crystal & case & functional & remark & result \\
\hline
gaseous Pt(N(CH3)2)F5 & - & PW6B95-D3(BJ)//ωB97X-D3(BJ) & spin-contaminated; a species has a lower, rearranged form; strong spin-orbit coupling is left out & spin-splitting energy E(S = 1) − E(S = 0) 18.9 kJ mol⁻¹ \\
bixbyite In$_2$O$_3$ & complex of the O self-interstitial and Ga at the In position (O$_{\mathrm{i}}$–Ga$_{\mathrm{In}}$), charge +1, spin 1/2, on the In site with 6 O at a mean 2.19 Å, about C1 symmetry, nucleus: In with 5 O at 2.07 to 2.20 Å, 2.96 Å from the atom with the most spin & PBEsol on HSE06 geometries & - & C$_Q$(¹¹⁵In) -132 MHz; N↑ − N↓ in the atom's Voronoi cell 0.004 electrons \\